r2SCAN run on Si5CSn4 (space group R3m), -1% equibiaxial strain in (11-20) finished: density of states within about 0.2 eV of the Fermi level = 0.059 states/eV per atom, energy relative to the unstrained cell = 2.551 meV/atom, mean in-plane stress, positive in tension = -1.691 GPa
TM run on Ti2Co3Al (space group P4/mmm), -1.5% equibiaxial strain in (001) finished: magnetic moment = 0.35 μB per atom
r2SCAN run on SrZrIrAl (space group F-43m) finished: volume = 19.4 Å³ per atom
MACE-MPA-0 (machine-learned potential) run on CSi7 (space group P-4m2), ε_[110] = +3%, uniaxial finished: energy relative to the unstrained cell = 3.302 meV/atom, uniaxial stress, positive in tension = 2.070 GPa